{"formula": "hexagonal CaRuO₅", "sg": "No. 194", "xc": "DFT (r2SCAN)", "theoretical direct gap Eg^dir [eV]": 1.66}
{"formula": "orthorhombic BaPdO₂", "sg": "No. 62", "xc": "HSEsol", "theoretical direct gap Eg^dir [eV]": 3.58, "ρ [g/cm³]": 6.28, "energy above the lowest-energy combination of other phases [meV/atom]": -33}
{"formula": "monoclinic Nb₂SeO₆", "sg": "No. 15", "xc": "r2SCAN+rVV10", "theoretical direct gap Eg^dir [eV]": 1.00}
{"formula": "monoclinic AuGaSiO₅", "sg": "No. 14", "xc": "r2SCAN+rVV10", "theoretical direct gap Eg^dir [eV]": 1.80}
{"formula": "orthorhombic indium vanadate (InVO₄)", "sg": "No. 65", "xc": "DFT (r2SCAN)", "theoretical direct gap Eg^dir [eV]": 0.92}
{"formula": "tetragonal RbLu(NO₃)₄", "sg": "No. 114", "xc": "hybrid DFT (HSE06)", "theoretical direct gap Eg^dir [eV]": 5.84, "ρ [g/cm³]": 2.82, "energy above the lowest-energy combination of other phases [meV/atom]": 3}
{"formula": "Mg3N2", "sg": "P-3m1", "xc": "DFT (r2SCAN)", "theoretical direct gap Eg^dir [eV]": 2.34, "experiment": "Mg3N2 (anti-bixbyite, Ia-3): band gap 2.8 eV"}
{"formula": "triclinic V₂MoO₇", "sg": "No. 2", "xc": "HSE06+D3", "theoretical direct gap Eg^dir [eV]": 2.14, "ρ [g/cm³]": 3.71}
{"formula": "BiSbO2Se", "sg": "I4mm", "xc": "hybrid DFT (HSE06)", "theoretical direct gap Eg^dir [eV]": 1.99}
{"formula": "triclinic Sc₂SnO₅", "sg": "No. 2", "xc": "r2SCAN+rVV10", "theoretical direct gap Eg^dir [eV]": 3.63}
{"formula": "Ba6AuScHf2Ti2O18", "sg": "P3m1", "xc": "DFT (r2SCAN)", "theoretical direct gap Eg^dir [eV]": 2.20}
{"formula": "monoclinic iron(III) fluoride (FeF₃)", "sg": "No. 5", "xc": "r2SCAN+U", "theoretical direct gap Eg^dir [eV]": 1.74}
{"formula": "trigonal Ca₂TeBr₂", "sg": "No. 164", "xc": "hybrid DFT (HSE06)", "theoretical direct gap Eg^dir [eV]": 4.07}
{"formula": "Sr2Sc2O5", "sg": "Pbcm", "xc": "DFT (r2SCAN)", "theoretical direct gap Eg^dir [eV]": 3.68}
{"formula": "LaAlZrO5", "sg": "P21/c", "xc": "DFT (r2SCAN)", "theoretical direct gap Eg^dir [eV]": 3.73}
{"formula": "Cs2RbNbSe4", "sg": "Cmc21", "xc": "HSEsol", "theoretical direct gap Eg^dir [eV]": 2.81, "theoretical SOC-corrected band gap [eV]": 2.77, "ρ [g/cm³]": 4.12, "energy above the lowest-energy combination of other phases [meV/atom]": 39}